According to r²SCAN+U, the (100) face of cubic CaMnF6 (Fm-3m, #225) (top layer F, then CaMnF4) has a calculated surface band gap of 3.45 eV. According to r²SCAN+U, the (10-10) surface of SrNiF6 (R-3m) (ending in F (out of 3 F) over 2 F (out of 3 F) and SrNi) has a calculated surface band gap of 1.81 eV. At the DFT (r2SCAN) level, the (001) surface of KHoW2O8 (C2/c) (ending in O over O and O) (remark: 4f levels left out) shows a calculated surface band gap of 3.65 eV. According to DFT (r2SCAN), the (110) surface of antifluorite Li2Se (Fm-3m) (ending in half a plane of Li2Se over Li2Se) has a calculated surface band gap of 3.48 eV. According to DFT (r2SCAN), the (010) face of monoclinic Ca5As4P4 (C2/m, #12) (top layer Ca, then CaAs2) has a calculated surface band gap of 1.27 eV. According to r²SCAN+rVV10, the (10-10) face of hexagonal Na6MnTe4 (P63mc, #186) (top layer Na, then 2 Na) has a calculated surface band gap of 2.27 eV. At the r²SCAN+rVV10 level, the (10-1) face of monoclinic SO3 (P21/c, #14) (top layer O, then S) shows a calculated surface band gap of 6.12 eV. At the DFT (r2SCAN) level, the (103) face of tetragonal Sr2Ca2P2O (I4/mmm, #139) (top layer a half-occupied layer of Sr2Ca, then P) shows a calculated surface band gap of 0.87 eV. At the DFT (r2SCAN) level, the (100) face of orthorhombic BaVO3Cl (Pnma, #62) (top layer Ba, then O) shows a calculated surface band gap of 2.52 eV. According to r²SCAN+rVV10, the (110) surface of K2GeAs2 (Ibam) (ending in K over As) has a calculated surface band gap of 1.09 eV. According to DFT (r2SCAN), the (100) surface of BiInO3 (Pnma) (ending in 2 O over BiO) has a calculated surface band gap of 2.49 eV. At the r²SCAN+U level, the (100) face of tetragonal Cs3MnF7 (P4/mbm, #127) (top layer Cs, then F) shows a calculated surface band gap of 2.60 eV. According to DFT (r2SCAN), the (114) face of tetragonal CuGa3P2Se2 (P-4m2, #115) (top layer CuGa3P2Se2, then CuGa3P2Se2) has a calculated surface band gap of 0.85 eV. At the DFT (r2SCAN) level, the (112) face of tetragonal Ba3Sn2O7 (I4/mmm, #139) (top layer Ba (out of BaO), then O (out of BaO) and 2 O) shows a calculated surface band gap of 2.29 eV. At the r²SCAN+rVV10 level, the (100) face of monoclinic InGeS3 (C2/m, #12) (top layer S, then S and InGe) shows a calculated surface band gap of 0.92 eV. At the DFT (r2SCAN) level, the (001) surface of CuIn3P2S2 (P-4m2) (ending in half a plane of Cu over S) shows a calculated surface band gap of 0.29 eV.